Calculated properties

1. Zr3B3N [R3m]: DFT-r2SCAN density 6.43 g/cm³, energy above competing phases 30 meV/atom, cohesive energy 7.01 eV/atom, states at Fermi level 0.31 per eV per atom
2. Na8Li(CN2)3(N3)3 [R3m]: DFT-r2SCAN density 1.98 g/cm³, energy above competing phases 27 meV/atom, cohesive energy 4.26 eV/atom
3. BaFeO3 [I4/mmm]: DFT-r2SCAN density 6.45 g/cm³, energy above competing phases 58 meV/atom, cohesive energy 5.25 eV/atom, states at Fermi level 0.11 per eV per atom; vs lab value: BaFeO3 (perovskite type): density 6.303 g/cm³ (X-ray cell volume)
4. Rb12Th6Se19 [P-1]: r2SCAN+rVV10 density 5.18 g/cm³, energy above competing phases 34 meV/atom, cohesive energy 4.43 eV/atom
5. Rb2K2CuCdSnAs [Pmma]: DFT-r2SCAN density 3.63 g/cm³, cohesive energy 2.10 eV/atom
6. Cs2TlGaTe4 [I-42m]: DFT-r2SCAN density 5.47 g/cm³, cohesive energy 2.70 eV/atom
7. Zr3SnO8 [P-43m]: DFT-r2SCAN density 6.41 g/cm³, energy above competing phases 48 meV/atom, cohesive energy 6.81 eV/atom
8. YHf2N [P63/mmc]: DFT-r2SCAN density 9.95 g/cm³, energy above competing phases 195 meV/atom, cohesive energy 6.24 eV/atom, states at Fermi level 0.75 per eV per atom
9. CaPd2PtO6 [Cmmm]: DFT-r2SCAN density 7.70 g/cm³, energy above competing phases 35 meV/atom, cohesive energy 4.47 eV/atom, states at Fermi level 0.15 per eV per atom
10. lithium vanadium oxyfluoride (Li2VO2F) [P63/mmc]: r2SCAN+U density 3.95 g/cm³, energy above competing phases 49 meV/atom
11. K2Zn3Sn2Sb6 [I-43m]: DFT-r2SCAN density 5.32 g/cm³, energy above competing phases 37 meV/atom, cohesive energy 2.38 eV/atom
12. MgOsB2 [Pnma]: DFT-r2SCAN density 8.95 g/cm³, energy above competing phases 42 meV/atom, cohesive energy 5.74 eV/atom, states at Fermi level 0.18 per eV per atom
13. Ta2Ge [P-62m]: DFT-r2SCAN density 14.28 g/cm³, energy above competing phases 129 meV/atom, cohesive energy 6.86 eV/atom, states at Fermi level 0.96 per eV per atom
14. MnCoSi3 [Pbcn]: DFT-r2SCAN density 5.54 g/cm³, energy above competing phases 108 meV/atom, cohesive energy 4.66 eV/atom
15. KCo2Ge2 [I4/mmm]: DFT-r2SCAN density 5.18 g/cm³, energy above competing phases 166 meV/atom, cohesive energy 3.60 eV/atom, states at Fermi level 0.61 per eV per atom
16. K3NaNb4O8F8 [P21/m]: r2SCANh density 3.69 g/cm³